NaHf3Pd5 (#129) | r²SCAN+rVV10 | magnetization M 0.00 μB/atom
WS2 with 10^20.6 tantalum dopant atoms per cubic centimetre, synthesized at 900 °C with the anion share set to 0.6 | VASP (PBEsol with hybrid band edges) (remark: an upper limit) | decimal logarithm of the compensation charge density in cm⁻³ 12